DFT results

P in the Σ5 (001) twist grain boundary of FCC Cu (A = 0.64 nm² per solute) was studied in PBEsol (remark: the same calculation in r2SCAN missed its lab check), where its min E_seg vs. substitutional solute in bulk Cu (E_seg < 0: segregation favored) equals -0.47 eV.